trigonal Zr4Al2CN (P-3m1), C_N⁰ center, 32-atom simulation cell | DFT-PBE | density of states within about 0.4 eV of the Fermi energy: 0.374 states/eV per atom
tetragonal PNbS4 (100) (I-4), 11.3 Å thick film | hybrid DFT (HSE06) (remark: doubtful: the cells may differ in a second way, such as a distortion that only some of them made, so their differences needn't come from the stated change) | electron affinity: 5.15 eV
monoclinic Sn2S3Se (C2/m), isolated sheet, 2L | PET-OMAD-S+D3(BJ) (machine-learned potential) | energy of cleavage: 0.52 J m⁻²
orthorhombic GaAl4As5 (100) (Imm2), 6.1 Å thick film | HSE06@PBE | computed bandgap: 0.92 eV
monoclinic InGaAlP3 (010) (Cm), 4.0 Å thick film | DFT-PBE | ionization potential: 5.68 eV
InGaAl2Sb4 (Cm), (010) surface, 8.8 Å film | LAK (remark: doubtful: it includes the strain energy of another functional's geometry) | E_surf: 0.54 J m⁻²
tetragonal PdZnAl4 (100) (I422), 12.4 Å thick film | DFT (r2SCAN) | workfunction: 4.38 eV
NaLaO2 (I41/amd), (001) surface, 14.2 Å film | MACE-MPA-0 (machine-learned potential) | E_surf: 0.51 J m⁻²
Mn2FeCo (P4mm) | DFT-PBE | incompressibility: 182 GPa
ZrSiS (P4/nmm), (100) surface, 3.5 Å film | DFT (r2SCAN) | workfunction: 4.70 eV
orthorhombic In3P2As (010) (Imm2), 19.2 Å thick film | PET-MAD-S 1.6+D3(BJ) (machine-learned potential) | E_surf: 0.86 J m⁻²
trigonal Al2Cu (P-3m1) | PBE+D3(BJ) | density of states within about 0.4 eV of the Fermi energy: 0.253 states/eV per atom
trigonal Ga4Se3S (P3m1), V_Ga⁰ center (site 1 of 4), 32-atom simulation cell | PBE+D3(BJ) | computed widest DOS gap near the Fermi level EF: 0.341 eV | computed electronic gap between occupied and empty levels: 0.000 eV
trigonal Pd5Ni (10-10) (P-3m1), 4.8 Å thick film | WC | net spin moment: 0.33 Bohr magnetons per atom
monoclinic Sc3Al2N5 (C2/m), V_N⁰ center (site 1 of 3), 30-atom simulation cell | DFT (LDA) | computed widest DOS gap near the Fermi level EF: 0.406 eV | computed electronic gap between occupied and empty levels: 0.000 eV
cubic Sr2ZrSnO6 (Fm-3m) | DFT-PBE | incompressibility: 144 GPa